Calculated properties

Hf3FeCo2 (P-3m1), +2.25% shear strain between [11-20] and [1-100] / PBEsol / nearest-neighbor distance averaged over all atoms: 2.664 angstrom / shortest Hf–X distance (X in the first shell): 2.660 angstrom / maximum first-shell Hf–neighbour separation r_max: 2.718 angstrom
Cr2Se2ClI (Pmm2), +3% (001) biaxial strain, out-of-plane dimension fixed / r²SCAN+rVV10 / nearest-neighbor distance averaged over all atoms: 2.530 angstrom / shortest I–X distance (X in the first shell): 2.708 angstrom / maximum first-shell I–neighbour separation r_max: 2.708 angstrom
paraelectric lithium tantalate, under +4.5% shear between [0001] and [1-100] / HSE06 / nearest-neighbor distance averaged over all atoms: 1.967 angstrom / shortest O–X distance (X in the first shell): 1.965 angstrom / maximum first-shell O–neighbour separation r_max: 2.003 angstrom
Fe2IrRh3Pt3 (Cm), +1.5% biaxial strain in the (010) plane, other dimensions held / PBEsol (remark: not the ground state) / nearest-neighbor distance averaged over all atoms: 2.674 angstrom / shortest Rh–X distance (X in the first shell): 2.656 angstrom / maximum first-shell Rh–neighbour separation r_max: 2.772 angstrom